Simulation summary

In4AsS3 (I4/mmm)
functional: r2SCAN
formation enthalpy: -0.5 eV per atom

MnSi2Bi (C2/m)
functional: r2SCAN+rVV10
formation enthalpy: -0.1 eV per atom

KLaAg6Sc3NbO12 (P312)
functional: r2SCAN
formation enthalpy: -2.2 eV per atom

BiW2O7 (P-1)
functional: r2SCAN+U
formation enthalpy: -2.0 eV per atom

CrZr2AsSe4 (P3m1)
functional: r2SCAN+rVV10
formation enthalpy: -1.2 eV per atom

Be2AlPN4 (I-4)
functional: r2SCAN
formation enthalpy: -1.3 eV per atom

CuCo2FeO5 (Cmcm)
functional: r2SCAN+U
formation enthalpy: -1.1 eV per atom

Mg2NiP2 (P3)
functional: r2SCAN+rVV10
formation enthalpy: -0.6 eV per atom

InNbWN4 (P4122)
functional: r2SCAN
formation enthalpy: -0.5 eV per atom

Ti2GeWN6 (P-1)
functional: r2SCAN
formation enthalpy: -0.9 eV per atom

Be2InSi2N5 (Pna21)
functional: r2SCAN
formation enthalpy: -1.1 eV per atom

Zn3GaN3 (P21/m)
functional: r2SCAN
formation enthalpy: -0.2 eV per atom

Sc3GeSe2 (Immm)
functional: r2SCAN
formation enthalpy: -1.6 eV per atom

Ta3O4N (P-1)
functional: r2SCAN
formation enthalpy: -2.4 eV per atom

ScMg3TiSb4 (P3m1)
functional: r2SCAN+rVV10
formation enthalpy: -0.6 eV per atom

MgRu2O6 (P-31m)
functional: HSE06
formation enthalpy: -1.3 eV per atom